## La4Sb2PS (P2/m)
r²SCAN+rVV10 results
ε2 at 0.5 eV excluding the intraband (Drude) term: 0.87
ε2 at 0.75 eV excluding the intraband (Drude) term: 0.43
ε2 at 1 eV excluding the intraband (Drude) term: 0.98
ε2 at 1.25 eV excluding the intraband (Drude) term: 3.1
ε2 at 1.5 eV excluding the intraband (Drude) term: 6.3
ε2 at 2 eV excluding the intraband (Drude) term: 7.1

## ScZrAs (P4/nmm, tetragonal)
r2SCAN meta-GGA results
ε2 at 3 eV excluding the intraband (Drude) term: 12
ε2 at 5 eV excluding the intraband (Drude) term: 8.5

## ZrPd6Pt5 (Immm, orthorhombic)
r2SCAN meta-GGA results
ε2 at 0.5 eV excluding the intraband (Drude) term: 131
ε2 at 0.75 eV excluding the intraband (Drude) term: 82
ε2 at 1 eV excluding the intraband (Drude) term: 64
ε2 at 1.25 eV excluding the intraband (Drude) term: 47
ε2 at 1.5 eV excluding the intraband (Drude) term: 36
ε2 at 2 eV excluding the intraband (Drude) term: 25

## Ti5Ru4Rh (P4/mmm, tetragonal)
r2SCAN meta-GGA results
ε2 at 0.5 eV excluding the intraband (Drude) term: 42
ε2 at 0.75 eV excluding the intraband (Drude) term: 29
ε2 at 1 eV excluding the intraband (Drude) term: 26
ε2 at 1.25 eV excluding the intraband (Drude) term: 20
ε2 at 1.5 eV excluding the intraband (Drude) term: 21
ε2 at 2 eV excluding the intraband (Drude) term: 32